DFT results

formula  symmetry  functional  onset of direct absorption at 1 per μm [eV]  theoretical onset above band gap [eV]  onset of direct absorption at 10 per μm [eV]  direct absorption at 589 nm [per μm]  efficiency of an ideal solar cell 0.5 μm thick by direct absorption [%]
NaFePO₄  #62  r2SCAN+U shifted to the HSE06 gap  4.24  0.04  5.69  0.00  0.0
mullite-type Al₅O₆(BO₃)  -  r2SCAN shifted to the HSE06 gap  7.25  0.46  8.31  0.00  0.0
orthorhombic KMnF₃  #62  r2SCAN+U shifted to the HSE06 gap  6.32  1.10  6.87  0.00  0.0
FrTlBr2  R-3m  r2SCAN+rVV10 shifted to the HSE06 gap  4.29  0.44  4.80  0.00  0.0